First-principles data

A nanosheet of ZrPtS₂Se₂ (+0.75% biaxial strain in its plane) was studied in r2SCAN, where its hole mass (harmonic mean over directions) equals 0.748 m_e, its energy relative to the unstrained cell equals 1.035 meV/atom and its mean in-plane stress, positive in tension equals 0.628 N/m.

Within PBEsol, Sn₃Ge₃N₈ in P6̄, no. 174 (remark: doubtful) is found to have a hole mass (harmonic mean over directions) of 1.750 m_e.

Within r2SCAN, K₄AgAuP₂ in Cm, no. 8 (remark: doubtful) is found to have a hole mass (harmonic mean over directions) of 1.979 m_e.

Within r2SCAN, Hf₂ZrO₆ in P3̄m1, no. 164 (at 10 GPa) is found to have a hole mass (harmonic mean over directions) of 0.705 m_e.